Calculated properties

CsPb3Cl7 in C2/m was studied in r²SCAN+rVV10 shifted to the HSE06 gap, where its onset of direct absorption at 1 per μm equals 4.21 eV, its computed onset above band gap equals 0.22 eV, its onset of direct absorption at 10 per μm equals 4.36 eV, its direct absorption at 589 nm equals 0.00 per μm and its efficiency of an ideal solar cell 0.5 μm thick by direct absorption equals 0.0 %.
KYP2O6 in C2/c was studied in r²SCAN shifted to the HSE06 gap, where its onset of direct absorption at 1 per μm equals 6.29 eV, its computed onset above band gap equals 0.27 eV, its onset of direct absorption at 10 per μm equals 7.06 eV, its direct absorption at 589 nm equals 0.00 per μm and its efficiency of an ideal solar cell 0.5 μm thick by direct absorption equals 0.0 %.
C10H2F4O2S in P-1 was studied in r²SCAN+rVV10 shifted to the HSE06 gap, where its onset of direct absorption at 1 per μm equals 4.58 eV, its computed onset above band gap equals 0.43 eV, its onset of direct absorption at 10 per μm equals 4.82 eV, its direct absorption at 589 nm equals 0.00 per μm and its efficiency of an ideal solar cell 0.5 μm thick by direct absorption equals 0.0 %.
CsBaSiO3(OH) in P21 was studied in r²SCAN shifted to the HSE06 gap, where its onset of direct absorption at 1 per μm equals 6.16 eV, its computed onset above band gap equals 0.82 eV, its onset of direct absorption at 10 per μm equals 6.90 eV, its direct absorption at 589 nm equals 0.00 per μm and its efficiency of an ideal solar cell 0.5 μm thick by direct absorption equals 0.0 %.